crystal & space group & system & theory & remark & result \\
\hline
Zr3Ga3Al & C2/m & (100) surface, 9.7 Å film & r2SCAN+D3(BJ)-ATM & doubtful: it includes the strain energy of another functional's geometry & surface formation energy 1.89 J/m2 \\
rhombohedral antimony(III) telluride & - & Pd-on-Sb substitution (Pd$_{\mathrm{Sb}}$), 1 in 14 & PET-OMAD-S+D3(BJ) (machine-learned potential) & - & energy of substitution -0.12 eV \\
ordered Hf$_{1.5}$Zr$_{0.5}$Co (110) & Pmc2$_1$, No. 26 & 7.6 Å film & HISS & - & computed energy band gap 0.00 eV \\
La$_6$PSb$_5$ & C2/m, No. 12 & Y-on-La substitution (Y$_{\mathrm{La}}$) (site 2 of 2), 1 in 18 & vdW-DF2 & - & density of states N(E) averaged over approximately E$_F$ ± 0.4 eV 0.189 states/eV per atom \\
Pt$_7$Rh$_5$ & C2/m, No. 12 & - & hybrid DFT (HSE06) & - & density of states N(E) averaged over approximately E$_F$ ± 0.4 eV 1.142 states/eV per atom \\
Fe$_4$Ni$_3$Pd$_2$Pt (110) & P4mm, No. 99 & 5.5 Å film & hybrid DFT (HSE06) & - & work function φ 4.55 eV \\
Ba$_2$O$_5$W & Pnma, No. 62 & Ag-on-W substitution (Ag$_{\mathrm{W}}$), 1 in 4 & r2SCAN+rVV10 & doubtful: it includes the strain energy of another functional's geometry & energy of substitution 12.85 eV \\
Ge₆SSeTe₄ & P3m1, #156 & Sn dopant on a Ge site (Sn_Ge) (site 3 of 6), dopant: Sn, 16.7% & vdW-DF-cx & - & computed widest DOS gap near the Fermi level E$_F$ 0.237 eV; computed E$_{gap}$ (HOMO-LUMO) 0.237 eV \\
breyite (calcium metasilicate) & P-1, No. 2 & Bi-on-Si substitution (Bi$_{\mathrm{Si}}$) (site 1 of 3), 1 in 6 & DFT (r2SCAN) & - & total spin magnetic moment of the cell 1 μB; largest atomic spin magnetic moment 0.316 μB \\
AuFe$_2$Pd$_8$ & - & (001)-oriented film, about 12 Å thick (on the ordered crystal's own axes), with Pt for the outermost Pd & WC & - & density of states N(E) averaged over approximately E$_F$ ± 0.2 eV 0.734 states/eV per atom; spin polarization around the Fermi energy -41.82 %; largest atomic spin magnetic moment 3.502 μB \\
Ge$_7$Mo$_3$SiTa & Pm, No. 6 & - & HSEsol & - & density of states N(E) averaged over approximately E$_F$ ± 0.4 eV 0.175 states/eV per atom \\
AsBaHMg (11-20) & P3m1, No. 156 & 4.5 Å film & HISS & - & computed energy band gap 2.14 eV \\
CsSiTe$_3$ & Cc, No. 9 & neutral vacancy on the Te sublattice (V$_{\mathrm{Te}}$) (site 4 of 6), 40-atom cell, from the pure elements & PET-OMat-S (machine-learned potential) & - & formation energy 1.20 eV \\
TiTaSn4 & I4/mcm & - & hybrid DFT (HSE06) & - & density of states N(E) averaged over approximately E$_F$ ± 0.4 eV 0.429 states/eV per atom \\
MoN$_4$Zn$_3$ & Pmn2$_1$, No. 31 & S-on-N substitution (S$_{\mathrm{N}}$) (site 2 of 3), 1 in 16 & DFT (r2SCAN) & - & total spin magnetic moment of the cell 1 μB; largest atomic spin magnetic moment 0.444 μB \\
AsRuSe (010) & P2$_1$/c, No. 14 & 9.1 Å film & HISS & doubtful: it includes the strain energy of another functional's geometry & surface formation energy 1.28 J/m2 \\
Mg$_2$Rh$_3$Si & Cmmm, No. 65 & neutral vacancy on the Mg sublattice (V$_{\mathrm{Mg}}$) (next to 4 Mg, 8 Rh and 2 Si), 36-atom cell & DFT (LDA) & - & density of states N(E) averaged over approximately E$_F$ ± 0.4 eV 0.330 states/eV per atom \\
C$_4$Ta$_3$Zr & R-3m, No. 166 & neutral vacancy on the Ta sublattice (V$_{\mathrm{Ta}}$) (site 1 of 2), 32-atom cell & DFT (r2SCAN) & - & density of states N(E) averaged over approximately E$_F$ ± 0.4 eV 0.247 states/eV per atom \\
Ag$_3$Bi$_3$GaS$_8$ & R-3m, No. 166 & neutral Ag antisite on the S site (Ag$_{\mathrm{S}}$) (6-fold site), 30-atom cell, from the pure elements & DFT (PBEsol) & - & formation energy 1.30 eV \\
Ga$_3$Re (100) & P4$_2$/mnm, No. 136 & 9.7 Å film & BEEF-vdW & doubtful: it includes the strain energy of another functional's geometry & surface formation energy 1.52 J/m2 \\
GaHfPdRu & I-4m2, No. 119 & - & DFT (PBEsol) & - & Debye temperature (elastic) 327.3 K \\
Ag$_2$ScY$_3$ (101) & P4/mmm, No. 123 & 13.6 Å film & DFT (LDA) & doubtful: it includes the strain energy of another functional's geometry & surface formation energy 1.33 J/m2 \\
BiCuO$_3$ & - & (001)-oriented film, about 13 Å thick (on the ordered crystal's own axes), with P for the outermost Bi & DFT (r2SCAN) & - & computed energy band gap 0.26 eV \\
Ca$_3$Ge$_2$In$_3$Rh & - & (10-10)-oriented film, about 13 Å thick (on the ordered crystal's own axes), with Sr for the outermost Ca & hybrid DFT (HSE06) & - & density of states N(E) averaged over approximately E$_F$ ± 0.2 eV 0.548 states/eV per atom \\